First-principles data

At the HSE06 level, ordered Al₀.₅In₀.₅Sb (space group P4̄m2) (remark: doubtful: it includes the strain energy of another functional's geometry) shows an AlSb–InSb mixing energy (F4̄3m endmembers as reference) of 7.782 meV per atom.
At the HSE06 level, ordered Al₀.₇₅In₀.₂₅Sb (space group P4̄3m) (remark: doubtful: it includes the strain energy of another functional's geometry) shows an AlSb–InSb mixing energy (F4̄3m endmembers as reference) of 6.253 meV per atom.